Simulation summary

At the r2SCAN+U level, tetragonal Mg₃₀TiVO₃₂ in P4/mmm shows a mean atoms-in-molecules (AIM) charge on Mg of 1.74 e, a mean atoms-in-molecules (AIM) charge on Ti of 1.51 e, a mean atoms-in-molecules (AIM) charge on V of 1.45 e and a mean atoms-in-molecules (AIM) charge on O of -1.73 e. At the r2SCAN+U level, tetragonal KSrNpO₄ in I4mm shows a mean atoms-in-molecules (AIM) charge on K of 0.84 e, a mean atoms-in-molecules (AIM) charge on Sr of 1.64 e, a mean atoms-in-molecules (AIM) charge on Np of 2.63 e and a mean atoms-in-molecules (AIM) charge on O of -1.28 e.